DFT results

At the HSE06 on r2SCAN geometries level, an O atom (bonded to 2 Ga and 1 Zn; 3.02 Å from the defect) at interstitial H (charge -1; as a hydroxyl; nearest metals Ga at 2.6 Å, Zn at 2.7 Å, Ga at 3.1 Å, Ga at 3.2 Å and Ga at 3.3 Å) in amorphous Ga-Zn-O with Ga:Zn = 5:1 (remark: such values missed their lab check; a learned potential made the glass; metals trap two of the electrons, and in HSE06 such forms are almost never as stable as charge +1; includes a lasting rearrangement of the glass) shows a C_Q (e²qQ/h) of ¹⁷O of 4.62 MHz.
According to HSE06 ΔSCF on r2SCAN+rVV10 geometries, a C atom (bonded to N and 2 C) of intact adsorbed aniline on hydroxylated wz-ZnO(0001) (5.6 μ-OH nm⁻²) (coverage 0.92 per nm²) (remark: the slab has an unscreened polarization field; the slab's own field lowers the top's lines by roughly 0.2 eV against the substrate's; a bond of the surface opens) has a BE(C 1s) relative to E_vac of the surface prior to adsorption (single-line experimental calibration) of 289.93 eV.
According to r2SCAN+rVV10, a lone Sb ad-atom on Co(0001) (remark: not checked against measurements; the program warned about an electronic state) has an energy change on adsorbing an isolated atom on the surface (negative if bound) of -3.981 eV.
According to rev-vdW-DF2, CoH(PF3)2* → CoH(PF3)* + PF3* on Al/Co-terminated CoAl(110) (remark: this method puts whole depositions too far uphill; a ligand is bound by another atom than usual; the program warned about an electronic state) has a ΔEr (each adsorbed species calculated separately) of -0.51 eV.
According to PBEsol, YPdGa (space group No. 62) (r2SCAN structure, axes b < a < c) has a G/A (ballistic) across (001) of 0.376 ×10¹⁵ S/m², a G/A (ballistic) across (100) of 0.530 ×10¹⁵ S/m², a G/A (ballistic) across (010) of 0.522 ×10¹⁵ S/m², a G/A (ballistic) across (110) of 0.545 ×10¹⁵ S/m², a G/A (ballistic) across (101) of 0.480 ×10¹⁵ S/m² and a G/A (ballistic) across (011) of 0.490 ×10¹⁵ S/m².
According to ωB97M-V//ωB97X-D3(BJ), the gas-phase dissociative ionization e⁻ + AsH(NMe2) → AsH⁺ + NMe2 + 2 e⁻ (remark: not checked against measurements) has a thermochemical threshold at 0 K of 11.78 eV.
At the r2SCAN+rVV10//rev-vdW-DF2 level, CH2C on Al/Sc-terminated Al3Sc(111) (remark: the same calculation in rev-vdW-DF2 missed its lab check) shows a formation energy relative to CH4(g) and H2(g) of 2.60 eV.
According to r2SCAN, Se on the Si site in zincblende Si0.5Ge0.5 (space group No. 216) (an ordered alloy, net spin 0 μB at charge +2 and 1 μB at charge +1) (remark: such barriers missed their lab check, and real ones can be far lower) has a classical barrier to hole trapping by the defect in charge state +1, from configuration-coordinate curves of 0.12 eV and a Marcus barrier height for hole trapping at the defect with charge +1 of 0.11 eV.